Simulation summary

optB88-vdW//rev-vdW-DF2 predicts that the reaction WH2Cp2(g) + 13 O2(g) → W(s) + 10 CO2(g) + 6 H2O(g) (remark: this method missed its lab check, putting depositions too far uphill) has an electronic energy change of the reaction, ΔE of -55.44 eV, a ΔrG at 200 °C, pi = 1 bar for every gas of -56.08 eV, a ΔrG at 300 °C, pi = 1 bar for every gas of -56.32 eV and a ΔrG at 400 °C, pi = 1 bar for every gas of -56.57 eV.
rev-vdW-DF2 predicts that the reaction ZrCp2Cl2(g) + 17/2 SiH2Cl2(g) → ZrSi2(s) + 13/2 SiCl2(g) + 5 C2H4(g) + 1/2 H2(g) + 6 HCl(g) (remark: this method missed its lab check, putting depositions too far uphill) has an electronic energy change of the reaction, ΔE of 15.02 eV, a ΔrG at 200 °C, pi = 1 bar for every gas of 8.75 eV, a ΔrG at 300 °C, pi = 1 bar for every gas of 7.45 eV and a ΔrG at 400 °C, pi = 1 bar for every gas of 6.16 eV.
RPBE//rev-vdW-DF2 predicts that the reaction CoCp(CO)2(g) + 5 HCOOH(g) → Co(s) + 12 CO(g) + 15/2 H2(g) (remark: this method missed its lab check, putting depositions too far uphill) has an electronic energy change of the reaction, ΔE of 11.49 eV, a ΔrG at 200 °C, pi = 1 bar for every gas of 0.40 eV, a ΔrG at 300 °C, pi = 1 bar for every gas of -1.47 eV and a ΔrG at 400 °C, pi = 1 bar for every gas of -3.36 eV.
RPBE//rev-vdW-DF2 predicts that the reaction Rh(hfac)(CO)2(g) + 2 HCOOH(g) → Rh(s) + CF3CHO(g) + 7 CO(g) + 1/2 H2(g) + 3 HF(g) (hfac: hexafluoroacetylacetonate) (remark: this method missed its lab check, putting depositions too far uphill) has an electronic energy change of the reaction, ΔE of 4.54 eV, a ΔrG at 200 °C, pi = 1 bar for every gas of -2.42 eV, a ΔrG at 300 °C, pi = 1 bar for every gas of -3.72 eV and a ΔrG at 400 °C, pi = 1 bar for every gas of -5.01 eV.
optB88-vdW//rev-vdW-DF2 gives the reaction Ni(iPr-amd)2(g) + SiH3Cl(g) → NiSi(s) + 2 CH3CH(CH3)NCHCH3(g) + 4/3 CH3CCH(g) + 2 HCN(g) + 10/3 H2(g) + HCl(g) (iPr-amd: N,N'-diisopropylacetamidinate) (remark: this method missed its lab check, putting depositions too far uphill) an electronic energy change of the reaction, ΔE of 6.58 eV, a ΔrG at 200 °C, pi = 1 bar for every gas of -0.01 eV, a ΔrG at 300 °C, pi = 1 bar for every gas of -1.17 eV and a ΔrG at 400 °C, pi = 1 bar for every gas of -2.34 eV.
optB88-vdW//rev-vdW-DF2 gives the reaction 9 Cu(P(CH3)3)Cp(g) + 15/2 [AlH(CH3)2]2(g) → Cu9Al4(s) + 3 Al(CH3)2Cp(g) + 8 Al(CH3)3(g) + 6 CpH(g) + 9 P(CH3)3(g) + 9/2 H2(g) (remark: this method missed its lab check, putting depositions too far uphill) an electronic energy change of the reaction, ΔE of -1.29 eV, a ΔrG at 200 °C, pi = 1 bar for every gas of -11.01 eV, a ΔrG at 300 °C, pi = 1 bar for every gas of -12.90 eV and a ΔrG at 400 °C, pi = 1 bar for every gas of -14.76 eV.
r2SCAN+rVV10//rev-vdW-DF2 gives the reaction 5 Sc(N(CH3)2)3(g) + 9/2 SiCl4(g) → Sc5Si3(s) + 11 CH3NCH2(g) + 3/2 SiCl2(g) + 4 HCN(g) + 4 CH4(g) + 15 HCl(g) (remark: this method missed its lab check, putting depositions too far uphill) an electronic energy change of the reaction, ΔE of 33.05 eV, a ΔrG at 200 °C, pi = 1 bar for every gas of 12.24 eV, a ΔrG at 300 °C, pi = 1 bar for every gas of 8.47 eV and a ΔrG at 400 °C, pi = 1 bar for every gas of 4.70 eV.
rev-vdW-DF2 gives the reaction 3 Zn(C2H5)2(g) + MoOCl3(g) → Mo(s) + 3 Zn(C2H5)Cl(g) + 5/2 C2H4(g) + CO(g) + 5/2 H2(g) (remark: this method missed its lab check, putting depositions too far uphill) an electronic energy change of the reaction, ΔE of 1.59 eV, a ΔrG at 200 °C, pi = 1 bar for every gas of -2.07 eV, a ΔrG at 300 °C, pi = 1 bar for every gas of -2.71 eV and a ΔrG at 400 °C, pi = 1 bar for every gas of -3.34 eV.
RPBE//rev-vdW-DF2 gives 5 TiF₄ (g) + 24 SiH₂Cl₂ (g) → Ti₅Si₃ (s) + 5 SiF₄ (g) + 16 SiHCl₃ (g) + 16 H₂ (g) (remark: this method missed its lab check, putting depositions too far uphill) an electronic energy change of the reaction, ΔE of -0.82 eV, a ΔrG at 200 °C, pi = 1 bar for every gas of -3.37 eV, a ΔrG at 300 °C, pi = 1 bar for every gas of -3.79 eV and a ΔrG at 400 °C, pi = 1 bar for every gas of -4.27 eV.
r2SCAN+rVV10//rev-vdW-DF2 gives the reaction Mo(C6H6)2(g) + 8/3 SiH3Cl(g) → MoSi2(s) + 2 C6H6(g) + 2/3 SiCl4(g) + 4 H2(g) (remark: this method missed its lab check, putting depositions too far uphill) an electronic energy change of the reaction, ΔE of -3.41 eV, a ΔrG at 200 °C, pi = 1 bar for every gas of -5.01 eV, a ΔrG at 300 °C, pi = 1 bar for every gas of -5.32 eV and a ΔrG at 400 °C, pi = 1 bar for every gas of -5.63 eV.
r2SCAN+rVV10//rev-vdW-DF2 gives the reaction Ti(N(CH3)2)3Cp(g) + 2 SiHCl3(g) + 8 H2(g) → TiSi2(s) + 3 HCN(g) + 8 CH4(g) + 6 HCl(g) (remark: this method missed its lab check, putting depositions too far uphill) an electronic energy change of the reaction, ΔE of 3.13 eV, a ΔrG at 200 °C, pi = 1 bar for every gas of -1.18 eV, a ΔrG at 300 °C, pi = 1 bar for every gas of -2.14 eV and a ΔrG at 400 °C, pi = 1 bar for every gas of -3.08 eV.
rev-vdW-DF2 predicts that the reaction 1/2 [RuCl2(CO)3]2(g) + 3 [Al(CH3)2Cl]2(g) → RuAl2(s) + 4 Al(CH3)Cl2(g) + 3 CO(g) + 8 CH3(g) (remark: this method missed its lab check, putting depositions too far uphill) has an electronic energy change of the reaction, ΔE of 17.64 eV, a ΔrG at 200 °C, pi = 1 bar for every gas of 8.36 eV, a ΔrG at 300 °C, pi = 1 bar for every gas of 6.67 eV and a ΔrG at 400 °C, pi = 1 bar for every gas of 4.99 eV.